Calculated properties

formula  symmetry  case  theory  result
W₃V₃Si₂  #155  -  DFT (r2SCAN)  net spin moment 0.00 μ_B/atom
1T-hafnium(IV) selenide  -  scheme: MBD-FI, parts: layers  the tool for HSE06 with many-body dispersion  exfoliation energy per unit area from dispersion-uncorrected HSE06 -2.8 meV/Å²
AlMoHf  #38  -  DFT (r2SCAN)  density 9.53 g cm⁻³; E_compound − E_competing phases 11 meV/atom; crystal binding energy relative to isolated atoms 5.55 eV atom⁻¹; DOS(E_F) 0.77 per eV per atom
ErSbO₄  #2  -  the study of doping limits (r2SCAN, against HSE06's band edges)  n-type doping limit below the conduction band minimum 0.05 eV
As₂SeS₂  #14  -  r2SCAN+rVV10  average volume per atom 24.3 Å^3/atom
Bi8In3Nb4MoO28  P1  (1-11) surface  DFT (r2SCAN)  γ_surf 0.81 J/m2
braunite Mn₇SiO₁₂  -  -  r2SCAN+U  modulus of rigidity 66 GPa; modulus of elasticity 178 GPa
AlCo₂Tb₂  #71  (001) surface  RPBE  nitrogen adsorption energy calculated with the RPBE functional -1.47 eV